{"compound": "GaN", "system": "vacancy-Sc pair (V_N–Sc_Ga), charge -1, spin 1, about Cs symmetry, nucleus: Sc with 3 N at 2.11 to 2.13 Å, part of the defect and with the most spin", "method": "r2SCAN on HSE06 geometries", "remark": "transition-metal guests' couplings missed their lab check; the ground state is unsure; the orbital term is left out, and may be large", "isotropic ⁴⁵Sc hyperfine coupling a [MHz]": 29.5, "axial ⁴⁵Sc hyperfine coupling b (A∥ = a + 2b) [MHz]": -4.74}
{"compound": "wurtzite AlN", "space_group": "P63mc", "system": "Be on Al's site next to Sc on Al's site, charge +1, spin 1, about C1 symmetry, nucleus: Sc with 4 N at 2.02 to 2.14 Å, part of the defect, 3.77 Å from the atom with the most spin", "method": "r2SCAN on HSE06 geometries", "remark": "transition-metal guests' couplings missed their lab check", "isotropic ⁴⁵Sc hyperfine coupling a [MHz]": 29.1, "axial ⁴⁵Sc hyperfine coupling b (A∥ = a + 2b) [MHz]": 13.1}